non-crystalline InGaZnO4, O atom (bonded to 1 In and 2 Ga; to 1 In, 1 Ga and 1 Zn without the defect; 3.94 Å from the defect) at interstitial H (charge -1; as a hydroxyl; nearest metals Ga at 2.4 Å, Zn at 2.7 Å, In at 2.7 Å, Ga at 2.9 Å and Ga at 3.0 Å) by LAK on r²SCAN geometries (remark: such values missed their lab check; a learned potential made the glass; metals trap two of the electrons, and in HSE06 such forms are almost never as stable as charge +1; includes a lasting rearrangement of the glass) => ¹⁷O quadrupolar coupling constant C_Q 5.06 MHz
amorphous In-Ga-O with In:Ga = 3:1, O atom (bonded to 4 In at 2.08 to 2.35 Å), pristine structure from quench run 3 by r²SCAN with semicore states (remark: such values missed their lab check; a learned potential made the glass) => ¹⁷O quadrupolar coupling constant C_Q 4.10 MHz
amorphous In-Ga-Zn oxide (In:Ga:Zn = 1:3:2), O atom (bonded to 1 In, 2 Ga and 1 Zn; 3.22 Å from the defect) at an O vacancy (charge +2; the missing O was bonded to 2 In and 1 Ga; nearest metals Ga at 2.0 Å, Ga at 2.4 Å, In at 2.4 Å, In at 3.0 Å and Ga at 3.0 Å) by r²SCAN (remark: such values missed their lab check; a learned potential made the glass; includes a lasting rearrangement of the glass) => ¹⁷O quadrupolar coupling constant C_Q -2.12 MHz, EFG asymmetry parameter η 0.20
amorphous phase of In-Ga-Zn-O with 2:1:3 cation stoichiometry, O atom (bonded to 1 In and 3 Zn; 2.72 Å from the defect) at interstitial H (charge -1; as H on metal; nearest metals Zn at 1.6 Å, Zn at 1.9 Å, Zn at 2.1 Å, Zn at 2.3 Å and Zn at 3.0 Å) by HSE06 on r²SCAN geometries (remark: such values missed their lab check; a learned potential made the glass; usually not the lowest form at this charge; the sign means little, as η is near 1) => ¹⁷O quadrupolar coupling constant C_Q -2.88 MHz
amorphous phase of In-Ga-Zn-O with 10:1:1 cation stoichiometry, O atom (bonded to 3 In; to 4 In without the defect; 1.88 Å from the defect) at interstitial H (charge -1; as a hydroxyl; nearest metals In at 2.4 Å, In at 2.5 Å, In at 2.6 Å, In at 2.9 Å and In at 3.1 Å) by LAK on r²SCAN geometries (remark: such values missed their lab check; a learned potential made the glass; it may ionize in a larger cell; metals trap two of the electrons, and in HSE06 such forms are almost never as stable as charge +1) => ¹⁷O quadrupolar coupling constant C_Q 1.70 MHz
amorphous phase of In-Ga-Zn-O with 3:1:2 cation stoichiometry, O atom (bonded to 1 In, 2 Ga and 1 Zn; 3.10 Å from the defect) at an O vacancy (charge 0; the missing O was bonded to 2 In and 1 Ga; nearest metals In at 1.5 Å, In at 1.6 Å, Ga at 2.9 Å, Ga at 3.1 Å and In at 3.4 Å) by HSE06 on r²SCAN geometries (remark: such values missed their lab check; a learned potential made the glass; it may ionize in a larger cell; includes a lasting rearrangement of the glass; the sign means little, as η is near 1) => ¹⁷O quadrupolar coupling constant C_Q 4.44 MHz
amorphous phase of In-Ga-Zn-O with 1:1:2 cation stoichiometry, O atom (bonded to 1 In, 1 Ga and 2 Zn; 2.44 Å from the defect) at an O vacancy (charge +2; the missing O was bonded to 1 In, 1 Ga and 2 Zn; nearest metals Zn at 2.4 Å, In at 2.4 Å, Zn at 2.6 Å, Ga at 2.8 Å and Ga at 3.6 Å) by HSE06 on r²SCAN geometries (remark: such values missed their lab check; a learned potential made the glass; includes a lasting rearrangement of the glass; the sign means little, as η is near 1) => ¹⁷O quadrupolar coupling constant C_Q -2.03 MHz
amorphous phase of In-Ga-Zn-O with 1:3:6 cation stoichiometry, O atom (bonded to 2 Ga and 2 Zn; 2.80 Å from the defect) at an O vacancy holding one H (charge +1; as H on metal; the missing O was bonded to 2 Ga and 1 Zn; nearest metals Ga at 1.8 Å, Zn at 2.3 Å, Ga at 2.3 Å, Zn at 3.1 Å and Ga at 3.1 Å) by HSE06 on r²SCAN geometries (remark: such values missed their lab check; a learned potential made the glass) => ¹⁷O quadrupolar coupling constant C_Q -2.31 MHz
amorphous phase of In-Ga-Zn-O with 1:4:1 cation stoichiometry, O atom (bonded to 1 In and 2 Ga at 1.83 to 2.14 Å) (the highest in coupling of 3 such), pristine structure from quench run 2 by r²SCAN (remark: such values missed their lab check; a learned potential made the glass) => ¹⁷O quadrupolar coupling constant C_Q 6.39 MHz, EFG asymmetry parameter η 0.39
amorphous phase of In-Ga-Zn-O with 2:2:1 cation stoichiometry, O atom (bonded to 3 In and 1 Ga; to 2 In and 1 Ga without the defect; 3.78 Å from the defect) at interstitial H (charge -1; as a hydroxyl; nearest metals In at 2.6 Å, In at 2.6 Å, In at 2.7 Å, Ga at 2.8 Å and In at 2.8 Å) by LAK on r²SCAN geometries (remark: such values missed their lab check; a learned potential made the glass; it may ionize in a larger cell; metals trap two of the electrons, and in HSE06 such forms are almost never as stable as charge +1; the sign means little, as η is near 1) => ¹⁷O quadrupolar coupling constant C_Q -3.74 MHz
amorphous phase of In-Ga-Zn-O with 2:3:1 cation stoichiometry, O atom (bonded to 2 In and 1 Ga; 2.56 Å from the defect) at an O vacancy holding one H (charge +1; as H on metal; the missing O was bonded to 1 In and 2 Ga; nearest metals Ga at 2.0 Å, In at 2.0 Å, Ga at 2.4 Å, Ga at 3.5 Å and Zn at 3.5 Å) by r²SCAN (remark: such values missed their lab check; a learned potential made the glass) => ¹⁷O quadrupolar coupling constant C_Q 4.69 MHz, EFG asymmetry parameter η 0.43
amorphous phase of In-Ga-Zn-O with 1:1:4 cation stoichiometry, O atom (bonded to 4 Zn; 3.23 Å from the defect) at an O vacancy (charge 0; the missing O was bonded to 4 Zn; nearest metals Zn at 1.5 Å, Zn at 1.8 Å, Zn at 1.9 Å, Zn at 3.2 Å and Zn at 3.3 Å) by LAK on r²SCAN geometries (remark: such values missed their lab check; a learned potential made the glass) => ¹⁷O quadrupolar coupling constant C_Q -1.76 MHz
amorphous phase of In-Ga-Zn-O with 2:1:2 cation stoichiometry, O atom (bonded to 1 In, 1 Ga and 1 Zn at 1.86 to 2.10 Å), pristine structure from quench run 2 by r²SCAN (remark: such values missed their lab check; a learned potential made the glass) => ¹⁷O quadrupolar coupling constant C_Q 4.30 MHz, EFG asymmetry parameter η 0.58
amorphous In-Zn-O with In:Zn = 1:1, O atom (bonded to 4 Zn; 3.46 Å from the defect) at interstitial H (charge -1; as a hydroxyl; nearest metals Zn at 2.7 Å, In at 2.7 Å, In at 2.8 Å, Zn at 2.8 Å and In at 3.0 Å) by HSE06 on r²SCAN geometries (remark: such values missed their lab check; a learned potential made the glass; it may ionize in a larger cell; metals trap two of the electrons, and in HSE06 such forms are almost never as stable as charge +1; includes a lasting rearrangement of the glass) => ¹⁷O quadrupolar coupling constant C_Q -2.13 MHz
amorphous phase of In-Ga-Zn-O with 2:1:1 cation stoichiometry, O atom (bonded to 1 In and 3 Zn; 3.60 Å from the defect) at an O vacancy holding one H (charge +1; as H on metal; the missing O was bonded to 2 In and 1 Ga; nearest metals In at 2.1 Å, In at 2.1 Å, Ga at 2.8 Å, Zn at 3.7 Å and Ga at 3.9 Å) by LAK on r²SCAN geometries (remark: such values missed their lab check; a learned potential made the glass; includes a lasting rearrangement of the glass) => ¹⁷O quadrupolar coupling constant C_Q 4.51 MHz
amorphous In-Ga-O with In:Ga = 1:1, O atom (bonded to 2 In and 1 Ga; 3.49 Å from the defect) at an O vacancy holding two H (charge +2; as one H on metal and a hydroxyl; the missing O was bonded to 1 In and 2 Ga; nearest metals In at 2.0 Å, Ga at 2.2 Å, Ga at 2.2 Å, Ga at 3.2 Å and In at 3.3 Å) by HSE06 on r²SCAN geometries (remark: such values missed their lab check; a learned potential made the glass; the structure isn't a minimum in HSE06) => ¹⁷O quadrupolar coupling constant C_Q 5.60 MHz
amorphous phase of In-Ga-Zn-O with 5:1:6 cation stoichiometry, O atom (bonded to 1 In, 1 Ga and 1 Zn; 3.14 Å from the defect) at an O vacancy (charge 0; the missing O was bonded to 2 In and 1 Ga; nearest metals Ga at 1.5 Å, In at 1.8 Å, Zn at 3.2 Å, In at 3.3 Å and Zn at 3.4 Å) by r²SCAN (remark: such values missed their lab check; a learned potential made the glass; includes a lasting rearrangement of the glass) => ¹⁷O quadrupolar coupling constant C_Q 3.01 MHz, EFG asymmetry parameter η 0.37
non-crystalline Ga2O3, O atom (bonded to 4 Ga; 2.41 Å from the defect) at interstitial H (charge +1; as a hydroxyl; nearest metals Ga at 2.3 Å, Ga at 2.4 Å, Ga at 2.5 Å, Ga at 2.7 Å and Ga at 3.1 Å) by LAK on r²SCAN geometries (remark: such values missed their lab check; a learned potential made the glass; the sign means little, as η is near 1) => ¹⁷O quadrupolar coupling constant C_Q -1.88 MHz
amorphous In-Ga-Zn oxide (In:Ga:Zn = 4:2:3), O atom (bonded to 2 In, 1 Ga and 1 Zn; 3.50 Å from the defect) at an O vacancy holding one H (charge -1; as H on metal; the missing O was bonded to 1 In, 1 Ga and 1 Zn; nearest metals Zn at 1.8 Å, In at 1.8 Å, In at 2.8 Å, In at 2.9 Å and Ga at 3.1 Å) by r²SCAN (remark: such values missed their lab check; a learned potential made the glass; metals trap two of the electrons, and in HSE06 such forms are almost never as stable as charge +1) => ¹⁷O quadrupolar coupling constant C_Q 3.22 MHz, EFG asymmetry parameter η 0.61
amorphous phase of In-Ga-Zn-O with 3:1:1 cation stoichiometry, O atom (bonded to 2 In and 2 Ga; 2.84 Å from the defect) at an O vacancy holding one H (charge +1; as H on metal; the missing O was bonded to 3 In; nearest metals In at 2.1 Å, In at 2.1 Å, In at 2.1 Å, Ga at 3.5 Å and In at 3.8 Å) by LAK on r²SCAN geometries (remark: such values missed their lab check; a learned potential made the glass) => ¹⁷O quadrupolar coupling constant C_Q 4.11 MHz
amorphous In2O3, O atom (bonded to 3 In at 2.03 to 2.11 Å), defect-free, quenched sample 4 by r²SCAN with semicore states (remark: such values missed their lab check; a learned potential made the glass) => ¹⁷O quadrupolar coupling constant C_Q 2.95 MHz
amorphous phase of In-Ga-Zn-O with 4:1:1 cation stoichiometry, O atom (bonded to 2 In and 1 Ga; 3.86 Å from the defect) at interstitial H (charge +1; as a hydroxyl; nearest metals In at 2.4 Å, In at 2.8 Å, In at 2.8 Å, In at 2.9 Å and Ga at 3.0 Å) by HSE06 on r²SCAN geometries (remark: such values missed their lab check; a learned potential made the glass) => ¹⁷O quadrupolar coupling constant C_Q 5.27 MHz
amorphous In-Zn-O with In:Zn = 1:5, O atom (bonded to 4 Zn at 1.96 to 2.08 Å), pristine structure from quench run 2 by r²SCAN with semicore states (remark: such values missed their lab check; a learned potential made the glass; the sign means little, as η is near 1) => ¹⁷O quadrupolar coupling constant C_Q 2.15 MHz
amorphous In-Ga-O with In:Ga = 1:2, O atom (bonded to 1 In and 2 Ga; 2.91 Å from the defect) at an O vacancy holding one H (charge +1; as H on metal; the missing O was bonded to 4 Ga; nearest metals Ga at 1.8 Å, Ga at 2.0 Å, Ga at 2.2 Å, Ga at 2.2 Å and Ga at 3.3 Å) by r²SCAN (remark: such values missed their lab check; a learned potential made the glass) => ¹⁷O quadrupolar coupling constant C_Q 5.48 MHz, EFG asymmetry parameter η 0.45
amorphous In-Zn-O with In:Zn = 5:1, O atom (bonded to 3 In; 3.62 Å from the defect) at interstitial H (charge -1; as a hydroxyl; nearest metals Zn at 2.4 Å, Zn at 2.5 Å, In at 2.7 Å, In at 2.7 Å and In at 3.5 Å) by LAK on r²SCAN geometries (remark: such values missed their lab check; a learned potential made the glass; it may ionize in a larger cell; metals trap two of the electrons, and in HSE06 such forms are almost never as stable as charge +1; includes a lasting rearrangement of the glass) => ¹⁷O quadrupolar coupling constant C_Q 4.43 MHz